GaLa4NSb (space group No. 63); r2SCAN+rVV10; shortest La–N distance 2.48 Å; shortest La–Ga distance 3.19 Å; shortest La–Sb distance 3.20 Å
Au2ClIRb4 (space group No. 10); r2SCAN+rVV10; ΔE_hull 77 meV per atom; cohesive energy per atom 2.77 eV atom⁻¹; crystallographic density Dx 4.53 g/cm³; spin-orbit-corrected formation energy per atom -1.014 eV atom⁻¹
Ga3Hf3Ni2Rh (space group No. 189); r2SCAN (remark: metallic, and in good metals electrons carry most of the heat); Pugh's ratio B/G 2.16; longitudinal wave speed cL 4.86 km/s; S-wave velocity VS 2.60 km/s; mean sound speed 2.90 km/s; Debye temp. 346 K; theoretical minimum κL 0.89 W/(m K)
Mn2ScSi2Y (space group No. 99); r2SCAN; shear modulus 64.3 GPa; Young's modulus (Y) 155 GPa; Poisson ratio 0.21; crystallographic density Dx 4.60 g/cm³; bulk modulus (K) 88.8 GPa; universal anisotropy index (5G_V/GR + KV/KR − 6) 0.12